DFT results

formula, space group, system, theory, remark, result
Au3Cu5, Cmmm, "neutral Cu-on-Au antisite (next to 4 Au and 8 Cu), 32-atom cell, Cu-rich", HSE06 hybrid DFT, doubtful: it includes the strain energy of another functional's geometry, defect formation energy -0.20 eV
SiSSe, No. 2, "As-for-S substitution, substitution level 1/12", r2SCAN+rVV10, -, M_tot per cell 1 Bohr magnetons; highest spin moment of any atom 0.384 Bohr magnetons
PtSTe, No. 12, "neutral Pt on the S site, simulation box of 36 atoms", r2SCAN+D3(BJ)-ATM, -, DOS within ~0.4 eV of EF 0.211 states/eV per atom
RhCr₃S₆, No. 148, "Zn-for-Cr substitution (site 2 of 2), substitution level 1/9", GGA-PBEsol, -, substitutional energy 1.37 eV